First-principles data

1. baddeleyite-type hafnia, pair made of a barium atom occupying a hafnium lattice site and a tungsten atom occupying a hafnium lattice site, q = 0: r2SCAN Bader effective charge of an individual Hf atom at a distance of 4.4 Å from the defect center 2.65 e